First-principles data

HSE12 predicts that tetragonal Ag<sub>4</sub>Pd<sub>5</sub>Zn (space group P4/mmm) has an electronic DOS in a window of about ±0.2 eV centered on the Fermi energy of 0.231 states/eV per atom. TM predicts that a neutral Te-on-Se antisite (Te<sub>Se</sub>) (site 4 of 6) in monoclinic ordered Zr<sub>0.5</sub>Ti<sub>0.5</sub>Se<sub>1.5</sub>Te<sub>0.5</sub> (space group Pm) (24-atom cell) has an electronic DOS in a window of about ±0.4 eV centered on the Fermi energy of 0.327 states/eV per atom. HSEsol gives a film with its surfaces parallel to the (0001) planes of Ga<sub>2</sub>Mn<sub>2</sub>Si (about 10 Å thick (on the ordered crystal's own axes)) (remark: doubtful) a work function Φ of 4.68 eV. HISS gives the (100) facet of orthorhombic InNOZn (space group Pca2<sub>1</sub>) (14.7 Å film) an electron affinity χ of 4.31 eV. LAK predicts that Li on the Cu site (Li<sub>Cu</sub>) (site 5 of 6) in trigonal Al<sub>3</sub>CoCu<sub>6</sub> (space group P3m1) (16.7% Li) has an electronic DOS in a window of about ±0.4 eV centered on the Fermi energy of 0.306 states/eV per atom, an electron spin polarization in an energy window around E<sub>F</sub> of -16.02 %, a total spin moment per cell of 1.465 Bohr magnetons and a maximum atom-resolved spin moment of 1.599 Bohr magnetons. HSE12 predicts that tetragonal Br<sub>5</sub>ClPdTl<sub>2</sub> (space group I4mm) has a calculated E<sub>gap</sub> of 1.80 eV. r²SCAN-L predicts that a neutral Ag interstitial in Ag3GaBi3S8 (space group R-3m) (30-atom cell, from the pure elements) (remark: doubtful: it includes the strain energy of another functional's geometry) has an E<sub>f</sub> of -0.54 eV. r²SCAN+SOC gives the (111) facet of cubic H<sub>2</sub>Ta (space group Fm-3m) (10.4 Å film) a work function Φ of 4.08 eV. LDA predicts that the (100) surface of Mg3SSe2 (space group Immm) (5.7 Å film) has a calculated smallest valence-to-conduction band gap at the same k-point of 0.247 eV. HISS+SOC gives a neutral Se vacancy (V<sub>Se</sub>) (site 1 of 4) in monoclinic Cd<sub>5</sub>Se<sub>4</sub>Te<sub>2</sub>Zn (space group Cm) (36-atom cell) a calculated widest DOS gap near the Fermi level E<sub>F</sub> of 1.884 eV and a calculated ε(lowest unoccupied) − ε(highest occupied) of 1.884 eV. r²SCAN+rVV10 gives a neutral Mo vacancy (V<sub>Mo</sub>) (site 4 of 4) in orthorhombic ordered MoS<sub>0.5</sub>Se<sub>1.5</sub> (space group Pmm2) (48-atom cell) an average nearest-neighbor outward relaxation at the defect site of -0.082 Å and a largest host-atom relaxation distance of 0.111 Å. HSE predicts that a neutral S vacancy (V<sub>S</sub>) (site 2 of 3) in monoclinic Cd<sub>2</sub>S<sub>3</sub>Se<sub>3</sub>Zn<sub>4</sub> (space group Pm) (24-atom cell, from the pure elements) (remark: doubtful: it includes the strain energy of another functional's geometry) has an E<sub>f</sub> of 3.41 eV.